DFT results

Tl₂Ni₂O₇ [Imma] by AMSET without the carriers' screening of phonons (r²SCAN's bands fitted to HSE06's, with spin-orbit coupling) -> μ_n at 900 K from AMSET 1 cm²/Vs, peak n-type thermoelectric power factor S²σ at 900 K from AMSET 4.4 μW/(cm K²), AMSET thermopower at n = 10¹⁹ cm⁻³ and T = 900 K -644 μV/K, peak n-type ZT at 900 K with an assumed lattice thermal conductivity 0.37, second-best-axis μ_n at 900 K computed with AMSET 0.0 cm²/Vs, polar optical phonon scattering rate of electrons in the pure crystal at 900 K 677.4 per ps
pyrite-type CdS₂, temperature: 900, bands: hse06, carriers: electrons, doping: 19 by AMSET without the carriers' screening of phonons (r²SCAN's bands fitted to HSE06's, with spin-orbit coupling) -> μ_n at 900 K from AMSET 5 cm²/Vs, second-best-axis μ_n at 900 K computed with AMSET 5 cm²/Vs, POP share of the total electron scattering rate at 900 K (pure crystal) 94 %, polar optical phonon scattering rate of electrons in the pure crystal at 900 K 381.8 per ps, AMSET-calculated mobility at 900 K for an electron concentration of 10¹⁹ cm⁻³ 5 cm²/Vs, electrical conductivity σ calculated with AMSET for 10¹⁹ cm⁻³ electron doping at 900 K 8 S/cm
Ca2W3O8 [Cm] by AMSET without the carriers' screening of phonons (r²SCAN's bands fitted to HSE06's, with spin-orbit coupling) -> μ_n at 900 K from AMSET 1 cm²/Vs, peak n-type thermoelectric power factor S²σ at 900 K from AMSET 2.3 μW/(cm K²), AMSET thermopower at n = 10¹⁹ cm⁻³ and T = 900 K -590 μV/K, peak n-type ZT at 900 K with an assumed lattice thermal conductivity 0.20, second-best-axis μ_n at 900 K computed with AMSET 0.0 cm²/Vs, polar optical phonon scattering rate of electrons in the pure crystal at 900 K 684.1 per ps
Ra₂CaWO₆ [Fm-3m], temperature: 900, bands: hse06, carriers: electrons, doping: 19 by AMSET without the carriers' screening of phonons (r²SCAN's bands fitted to HSE06's, with spin-orbit coupling) -> μ_n at 900 K from AMSET 2 cm²/Vs, second-best-axis μ_n at 900 K computed with AMSET 2 cm²/Vs, POP share of the total electron scattering rate at 900 K (pure crystal) 100 %, polar optical phonon scattering rate of electrons in the pure crystal at 900 K 849.6 per ps, AMSET-calculated mobility at 900 K for an electron concentration of 10¹⁹ cm⁻³ 2 cm²/Vs, electrical conductivity σ calculated with AMSET for 10¹⁹ cm⁻³ electron doping at 900 K 3 S/cm
B1 ScN by AMSET without the carriers' screening of phonons (r²SCAN's bands fitted to HSE06's, with spin-orbit coupling) -> μ_n at 900 K from AMSET 47 cm²/Vs, peak n-type thermoelectric power factor S²σ at 900 K from AMSET 24.7 μW/(cm K²), AMSET thermopower at n = 10¹⁹ cm⁻³ and T = 900 K -360 μV/K, peak n-type ZT at 900 K with an assumed lattice thermal conductivity 1.05, second-best-axis μ_n at 900 K computed with AMSET 47 cm²/Vs, polar optical phonon scattering rate of electrons in the pure crystal at 900 K 129.6 per ps
parsonsite (Pb₂UO₂(PO₄)₂) by AMSET without the carriers' screening of phonons (r²SCAN's bands fitted to HSE06's, with spin-orbit coupling) -> μ_n at 900 K from AMSET 0.0 cm²/Vs, peak n-type thermoelectric power factor S²σ at 900 K from AMSET 0.0 μW/(cm K²), AMSET thermopower at n = 10¹⁹ cm⁻³ and T = 900 K -641 μV/K, peak n-type ZT at 900 K with an assumed lattice thermal conductivity 0.00, second-best-axis μ_n at 900 K computed with AMSET 0.0 cm²/Vs, polar optical phonon scattering rate of electrons in the pure crystal at 900 K 1742.3 per ps
Au₃TaTe₄ [P-43m], temperature: 900, bands: hse06, carriers: electrons, doping: 19 by AMSET without the carriers' screening of phonons (r²SCAN's bands fitted to HSE06's, with spin-orbit coupling) -> μ_n at 900 K from AMSET 4 cm²/Vs, second-best-axis μ_n at 900 K computed with AMSET 4 cm²/Vs, POP share of the total electron scattering rate at 900 K (pure crystal) 86 %, polar optical phonon scattering rate of electrons in the pure crystal at 900 K 120.3 per ps, AMSET-calculated mobility at 900 K for an electron concentration of 10¹⁹ cm⁻³ 3 cm²/Vs, electrical conductivity σ calculated with AMSET for 10¹⁹ cm⁻³ electron doping at 900 K 4 S/cm
Ba₃GaN₃ [P2₁/c], temperature: 900, bands: hse06, carriers: electrons, doping: 19 by AMSET without the carriers' screening of phonons (r²SCAN's bands fitted to HSE06's, with spin-orbit coupling) -> μ_n at 900 K from AMSET 2 cm²/Vs, second-best-axis μ_n at 900 K computed with AMSET 2 cm²/Vs, POP share of the total electron scattering rate at 900 K (pure crystal) 96 %, polar optical phonon scattering rate of electrons in the pure crystal at 900 K 651.0 per ps, AMSET-calculated mobility at 900 K for an electron concentration of 10¹⁹ cm⁻³ 2 cm²/Vs, electrical conductivity σ calculated with AMSET for 10¹⁹ cm⁻³ electron doping at 900 K 3 S/cm
Ag₃Sn₂Ge₃P₆ [I-43m], temperature: 900, bands: hse06, carriers: electrons, doping: 19 by AMSET without the carriers' screening of phonons (r²SCAN's bands fitted to HSE06's, with spin-orbit coupling) -> μ_n at 900 K from AMSET 153 cm²/Vs, second-best-axis μ_n at 900 K computed with AMSET 153 cm²/Vs, POP share of the total electron scattering rate at 900 K (pure crystal) 89 %, polar optical phonon scattering rate of electrons in the pure crystal at 900 K 24.0 per ps, AMSET-calculated mobility at 900 K for an electron concentration of 10¹⁹ cm⁻³ 131 cm²/Vs, electrical conductivity σ calculated with AMSET for 10¹⁹ cm⁻³ electron doping at 900 K 447 S/cm
ZrSn₂Se₄ [Pbam], temperature: 900, bands: hse06, carriers: electrons, doping: 19 by AMSET without the carriers' screening of phonons (r²SCAN's bands fitted to HSE06's, with spin-orbit coupling) -> μ_n at 900 K from AMSET 5 cm²/Vs, second-best-axis μ_n at 900 K computed with AMSET 0.0 cm²/Vs, POP share of the total electron scattering rate at 900 K (pure crystal) 93 %, polar optical phonon scattering rate of electrons in the pure crystal at 900 K 403.3 per ps, AMSET-calculated mobility at 900 K for an electron concentration of 10¹⁹ cm⁻³ 5 cm²/Vs, electrical conductivity σ calculated with AMSET for 10¹⁹ cm⁻³ electron doping at 900 K 8 S/cm
CsGe₇P₁₅ [R3m], temperature: 900, bands: hse06, carriers: electrons, doping: 19 by AMSET without the carriers' screening of phonons (r²SCAN's bands fitted to HSE06's, with spin-orbit coupling) -> μ_n at 900 K from AMSET 52 cm²/Vs, second-best-axis μ_n at 900 K computed with AMSET 50 cm²/Vs, POP share of the total electron scattering rate at 900 K (pure crystal) 87 %, polar optical phonon scattering rate of electrons in the pure crystal at 900 K 57.0 per ps, AMSET-calculated mobility at 900 K for an electron concentration of 10¹⁹ cm⁻³ 39 cm²/Vs, electrical conductivity σ calculated with AMSET for 10¹⁹ cm⁻³ electron doping at 900 K 63 S/cm
scheelite-type RbTcO₄ [I4₁/a], temperature: 900, bands: hse06, carriers: electrons, doping: 19 by AMSET without the carriers' screening of phonons (r²SCAN's bands fitted to HSE06's, with spin-orbit coupling) -> μ_n at 900 K from AMSET 0.0 cm²/Vs, second-best-axis μ_n at 900 K computed with AMSET 0.0 cm²/Vs, POP share of the total electron scattering rate at 900 K (pure crystal) 99 %, polar optical phonon scattering rate of electrons in the pure crystal at 900 K 2276.8 per ps, AMSET-calculated mobility at 900 K for an electron concentration of 10¹⁹ cm⁻³ 0.0 cm²/Vs, electrical conductivity σ calculated with AMSET for 10¹⁹ cm⁻³ electron doping at 900 K 0.00 S/cm
La₆TeO₁₂ [R-3], temperature: 900, bands: hse06, carriers: electrons, doping: 19 by AMSET without the carriers' screening of phonons (r²SCAN's bands fitted to HSE06's, with spin-orbit coupling) -> μ_n at 900 K from AMSET 1 cm²/Vs, second-best-axis μ_n at 900 K computed with AMSET 2 cm²/Vs, POP share of the total electron scattering rate at 900 K (pure crystal) 99 %, polar optical phonon scattering rate of electrons in the pure crystal at 900 K 887.7 per ps, AMSET-calculated mobility at 900 K for an electron concentration of 10¹⁹ cm⁻³ 1 cm²/Vs, electrical conductivity σ calculated with AMSET for 10¹⁹ cm⁻³ electron doping at 900 K 2 S/cm
LiMoO2 [F-43m] by AMSET without the carriers' screening of phonons (r²SCAN's bands fitted to HSE06's, with spin-orbit coupling) -> μ_n at 900 K from AMSET 1 cm²/Vs, peak n-type thermoelectric power factor S²σ at 900 K from AMSET 6.4 μW/(cm K²), AMSET thermopower at n = 10¹⁹ cm⁻³ and T = 900 K -667 μV/K, peak n-type ZT at 900 K with an assumed lattice thermal conductivity 0.54, second-best-axis μ_n at 900 K computed with AMSET 1 cm²/Vs, polar optical phonon scattering rate of electrons in the pure crystal at 900 K 296.3 per ps
Pd₃SnO₈ [P2] by AMSET without the carriers' screening of phonons (r²SCAN's bands fitted to HSE06's, with spin-orbit coupling) -> μ_n at 900 K from AMSET 11 cm²/Vs, peak n-type thermoelectric power factor S²σ at 900 K from AMSET 21.4 μW/(cm K²), AMSET thermopower at n = 10¹⁹ cm⁻³ and T = 900 K -500 μV/K, peak n-type ZT at 900 K with an assumed lattice thermal conductivity 1.14, second-best-axis μ_n at 900 K computed with AMSET 12 cm²/Vs, polar optical phonon scattering rate of electrons in the pure crystal at 900 K 90.3 per ps
Ba2CdAsP [Cmc21] by AMSET without the carriers' screening of phonons (r²SCAN's bands fitted to HSE06's, with spin-orbit coupling) -> μ_n at 900 K from AMSET 28 cm²/Vs, peak n-type thermoelectric power factor S²σ at 900 K from AMSET 5.2 μW/(cm K²), AMSET thermopower at n = 10¹⁹ cm⁻³ and T = 900 K -275 μV/K, peak n-type ZT at 900 K with an assumed lattice thermal conductivity 0.31, second-best-axis μ_n at 900 K computed with AMSET 28 cm²/Vs, polar optical phonon scattering rate of electrons in the pure crystal at 900 K 182.5 per ps
wulfenite (PbMoO4) [I41/a], temperature: 900, bands: hse06, carriers: electrons, doping: 19 by AMSET without the carriers' screening of phonons (r²SCAN's bands fitted to HSE06's, with spin-orbit coupling) -> μ_n at 900 K from AMSET 1 cm²/Vs, second-best-axis μ_n at 900 K computed with AMSET 2 cm²/Vs, POP share of the total electron scattering rate at 900 K (pure crystal) 100 %, polar optical phonon scattering rate of electrons in the pure crystal at 900 K 967.6 per ps, AMSET-calculated mobility at 900 K for an electron concentration of 10¹⁹ cm⁻³ 1 cm²/Vs, electrical conductivity σ calculated with AMSET for 10¹⁹ cm⁻³ electron doping at 900 K 2 S/cm
wurtzite GaP [P63mc], temperature: 900, bands: hse06, carriers: electrons, doping: 19 by AMSET without the carriers' screening of phonons (r²SCAN's bands fitted to HSE06's, with spin-orbit coupling) -> μ_n at 900 K from AMSET 64 cm²/Vs, second-best-axis μ_n at 900 K computed with AMSET 71 cm²/Vs, POP share of the total electron scattering rate at 900 K (pure crystal) 68 %, polar optical phonon scattering rate of electrons in the pure crystal at 900 K 54.8 per ps, AMSET-calculated mobility at 900 K for an electron concentration of 10¹⁹ cm⁻³ 49 cm²/Vs, electrical conductivity σ calculated with AMSET for 10¹⁹ cm⁻³ electron doping at 900 K 79 S/cm
Ge2SeS [Pmc21], temperature: 900, bands: hse06, carriers: electrons, doping: 19 by AMSET without the carriers' screening of phonons (r²SCAN's bands fitted to HSE06's, with spin-orbit coupling) -> μ_n at 900 K from AMSET 14 cm²/Vs, second-best-axis μ_n at 900 K computed with AMSET 13 cm²/Vs, POP share of the total electron scattering rate at 900 K (pure crystal) 82 %, polar optical phonon scattering rate of electrons in the pure crystal at 900 K 176.9 per ps, AMSET-calculated mobility at 900 K for an electron concentration of 10¹⁹ cm⁻³ 13 cm²/Vs, electrical conductivity σ calculated with AMSET for 10¹⁹ cm⁻³ electron doping at 900 K 21 S/cm
MoO₃ [I23], temperature: 900, bands: hse06, carriers: electrons, doping: 19 by AMSET without the carriers' screening of phonons (r²SCAN's bands fitted to HSE06's, with spin-orbit coupling) -> μ_n at 900 K from AMSET 8 cm²/Vs, second-best-axis μ_n at 900 K computed with AMSET 8 cm²/Vs, POP share of the total electron scattering rate at 900 K (pure crystal) 98 %, polar optical phonon scattering rate of electrons in the pure crystal at 900 K 286.1 per ps, AMSET-calculated mobility at 900 K for an electron concentration of 10¹⁹ cm⁻³ 8 cm²/Vs, electrical conductivity σ calculated with AMSET for 10¹⁹ cm⁻³ electron doping at 900 K 12 S/cm
HfSn₂Se₄ [Pbam], temperature: 900, bands: hse06, carriers: electrons, doping: 19 by AMSET without the carriers' screening of phonons (r²SCAN's bands fitted to HSE06's, with spin-orbit coupling) -> μ_n at 900 K from AMSET 6 cm²/Vs, second-best-axis μ_n at 900 K computed with AMSET 0.0 cm²/Vs, POP share of the total electron scattering rate at 900 K (pure crystal) 93 %, polar optical phonon scattering rate of electrons in the pure crystal at 900 K 386.7 per ps, AMSET-calculated mobility at 900 K for an electron concentration of 10¹⁹ cm⁻³ 6 cm²/Vs, electrical conductivity σ calculated with AMSET for 10¹⁹ cm⁻³ electron doping at 900 K 9 S/cm
TaCu3Po4 [Fmm2] by AMSET without the carriers' screening of phonons (r²SCAN's bands fitted to HSE06's, with spin-orbit coupling) -> μ_n at 900 K from AMSET 13 cm²/Vs, peak n-type thermoelectric power factor S²σ at 900 K from AMSET 25.2 μW/(cm K²), AMSET thermopower at n = 10¹⁹ cm⁻³ and T = 900 K -545 μV/K, peak n-type ZT at 900 K with an assumed lattice thermal conductivity 1.39, second-best-axis μ_n at 900 K computed with AMSET 13 cm²/Vs, polar optical phonon scattering rate of electrons in the pure crystal at 900 K 62.8 per ps
Ag₂PdO₃ [R32], temperature: 900, bands: hse06, carriers: electrons, doping: 19 by AMSET without the carriers' screening of phonons (r²SCAN's bands fitted to HSE06's, with spin-orbit coupling) -> μ_n at 900 K from AMSET 10 cm²/Vs, second-best-axis μ_n at 900 K computed with AMSET 13 cm²/Vs, POP share of the total electron scattering rate at 900 K (pure crystal) 72 %, polar optical phonon scattering rate of electrons in the pure crystal at 900 K 95.3 per ps, AMSET-calculated mobility at 900 K for an electron concentration of 10¹⁹ cm⁻³ 9 cm²/Vs, electrical conductivity σ calculated with AMSET for 10¹⁹ cm⁻³ electron doping at 900 K 14 S/cm
sulvanite-type Cu₃VTe₄, temperature: 900, bands: hse06, carriers: electrons, doping: 19 by AMSET without the carriers' screening of phonons (r²SCAN's bands fitted to HSE06's, with spin-orbit coupling) -> μ_n at 900 K from AMSET 14 cm²/Vs, second-best-axis μ_n at 900 K computed with AMSET 14 cm²/Vs, POP share of the total electron scattering rate at 900 K (pure crystal) 86 %, polar optical phonon scattering rate of electrons in the pure crystal at 900 K 63.2 per ps, AMSET-calculated mobility at 900 K for an electron concentration of 10¹⁹ cm⁻³ 10 cm²/Vs, electrical conductivity σ calculated with AMSET for 10¹⁹ cm⁻³ electron doping at 900 K 17 S/cm